Compound & Symmetry & Theory & Result \\
\hline
SnHgK$_2$Se$_4$ & I$\bar{4}$2m & r2SCAN+rVV10 & u$_{rms}$,∥c(K, 298 K) 0.141 Å; square root of the mean-square displacement (MSD) of K along an axis normal to c at 298 K 0.158 Å; u$_{rms}$,∥c(Hg, 298 K) 0.107 Å; square root of the mean-square displacement (MSD) of Hg along an axis normal to c at 298 K 0.192 Å; u$_{rms}$,∥c(Sn, 298 K) 0.101 Å; square root of the mean-square displacement (MSD) of Sn along an axis normal to c at 298 K 0.118 Å \\
TaPtMgO$_6$ & P4$_2$nm & r2SCAN & u$_{rms}$,∥c(O, 298 K) 0.069 Å; square root of the mean-square displacement (MSD) of O along an axis normal to c at 298 K 0.077 Å \\
ferroelectric LiTaO3 & R3c & r2SCAN & u$_{rms}$,∥c(Li, 298 K) 0.136 Å; square root of the mean-square displacement (MSD) of Li along an axis normal to c at 298 K 0.111 Å; u$_{rms}$,∥c(Ta, 298 K) 0.055 Å; square root of the mean-square displacement (MSD) of Ta along an axis normal to c at 298 K 0.058 Å; u$_{rms}$,∥c(O, 298 K) 0.078 Å; square root of the mean-square displacement (MSD) of O along an axis normal to c at 298 K 0.075 Å \\
Sr3V2O3S4 & P63 & r2SCAN & u$_{rms}$,∥c(S, 298 K) 0.094 Å; square root of the mean-square displacement (MSD) of S along an axis normal to c at 298 K 0.114 Å \\
Ag2BeGeS4 & I-4 & r2SCAN & u$_{rms}$,∥c(S, 298 K) 0.113 Å; square root of the mean-square displacement (MSD) of S along an axis normal to c at 298 K 0.101 Å \\
Au$_2$BaSiS$_4$ & I222 & r2SCAN+rVV10 & root-mean-square displacement of barium atoms along a at 298 K 0.155 Å; r.m.s. amplitude of vibration of barium parallel to the b axis at 298 K 0.151 Å; u$_{rms}$,∥c(Ba, 298 K) 0.118 Å; root-mean-square displacement of gold atoms along a at 298 K 0.117 Å; r.m.s. amplitude of vibration of gold parallel to the b axis at 298 K 0.155 Å; u$_{rms}$,∥c(Au, 298 K) 0.125 Å \\
PO$_2$F & P2$_1$2$_1$2$_1$ & r2SCAN+rVV10 & root-mean-square displacement of phosphorus atoms along a at 298 K 0.086 Å; r.m.s. amplitude of vibration of phosphorus parallel to the b axis at 298 K 0.113 Å; u$_{rms}$,∥c(P, 298 K) 0.106 Å; root-mean-square displacement of oxygen atoms along a at 298 K 0.118 Å; r.m.s. amplitude of vibration of oxygen parallel to the b axis at 298 K 0.170 Å; u$_{rms}$,∥c(O, 298 K) 0.131 Å \\
beta-Hg$_3$K$_2$Ge$_2$S$_8$ & - & r2SCAN+rVV10 & root-mean-square displacement of germanium atoms along a at 298 K 0.110 Å; r.m.s. amplitude of vibration of germanium parallel to the b axis at 298 K 0.120 Å; u$_{rms}$,∥c(Ge, 298 K) 0.105 Å; root-mean-square displacement of sulfur atoms along a at 298 K 0.125 Å; r.m.s. amplitude of vibration of sulfur parallel to the b axis at 298 K 0.149 Å; u$_{rms}$,∥c(S, 298 K) 0.122 Å \\